{"formula": "glassy Al3O3N", "case": "one N2 molecule, at one cell's bottleneck, in a ring of 5 Al, 2 N and 3 O atoms, centred 2.01 Å from the nearest atom of the undisturbed glass, closest contact N to O 2.15 Å, at the transition state", "xc": "r²SCAN+rVV10", "remark": "a learned potential made the glass; bonds of the glass change; for the intact gas, which may also react with the glass; the gas is partly an ion, which semilocal DFT favours; a lower path may be missing", "Bader charge of the molecule [e]": -0.42, "bond length in the molecule [Å]": 1.131, "largest displacement of an atom of the glass [Å]": 0.60, "strain energy of the glass [eV]": 2.28}